First-principles data

monoclinic NaLiMgCl4 (P2/m)
functional: DFT (r2SCAN)
average distance from Li to its 6 nearest neighbors: 2.575 Å
average distance from Na to its 6 nearest neighbors: 2.780 Å

triclinic Ag2ZnSnS3Se (P1)
functional: DFT (r2SCAN)
V/N: 24 Å^3/atom

tetragonal Ta2Ag (P4/nmm)
functional: MACE-MPA-0 (machine-learned potential)
G_Hill: 42.77 GPa
VRH Young's modulus: 115.4 GPa
elastic stiffness coefficient c11: 198.0 GPa
elastic stiffness coefficient c12: 148.3 GPa
elastic stiffness coefficient c13: 106.4 GPa
elastic stiffness coefficient c33: 119.0 GPa

orthorhombic CaMgHf2O6 (Imm2)
functional: DD-PBE0
computed E_gap: 6.2 eV

Ca3In3S3ICl2 (Cm)
functional: r²SCAN+rVV10
hole conductivity effective mass (directional harmonic mean): 0.742 mₑ
highest Gamma-point phonon wavenumber of the calculated cell: 268.4 cm-1
mixing energy relative to CaInSCl and CaInSI in the R3m structure: 1.518 meV atom⁻¹

tetragonal Ta5Rh (P4/mmm), biaxially strained by +1% in the (001) plane
functional: hybrid DFT (HSE06)
computed E_gap: 0.0 eV

trigonal SiGe4C (P3m1), at a pressure of 4.5 GPa
functional: hybrid DFT (HSE06)
electronic density of states near the Fermi level (within about 0.2 eV): 0.053 states/eV per atom

hexagonal NiSnO2 (P63/mmc)
functional: LDA+SOC
remark: not the ground state
net spin moment: 0.3 μB/atom

La5YAu4Cd2 (I4mm)
functional: hybrid DFT (HSE06)
ΔEf: -0.7 eV atom⁻¹

monoclinic K2SCl6 (C2/m)
functional: DFT (PBEsol)
G_Hill: 8.38 GPa
VRH Young's modulus: 21.34 GPa
Hill-averaged Poisson ratio: 0.273
polycrystalline longitudinal sound velocity: 3.358 km/s
isotropic aggregate VS: 1.875 km/s

TaW2C2 (Immm)
functional: r²SCAN+D3(BJ)
ΔEf: -0.2 eV atom⁻¹

orthorhombic Hf2MoN (Immm)
functional: DFT (r2SCAN)
V/N: 16 Å^3/atom

trigonal Nb3Se2Te4 (P3m1), at a pressure of 4 GPa
functional: r²SCAN+rVV10
electronic density of states near the Fermi level (within about 0.2 eV): 0.933 states/eV per atom

hexagonal Ru3Zn (P-6m2), biaxially strained by -1% in the (10-10) plane
functional: PET-OMat-S (machine-learned potential)
remark: without LO-TO splitting
highest-frequency Γ mode without LO–TO splitting: 289 cm-1

cubic Li3Tl (Fm-3m), biaxially strained by +1% in the (111) plane
functional: DFT (r2SCAN)
min. optical phonon freq. at Γ (imag. as negative): 175.6 cm-1

tetragonal Nb2RuNi (P4/mmm)
functional: DFT-LDA
min. optical phonon freq. at Γ (imag. as negative): 131.7 cm-1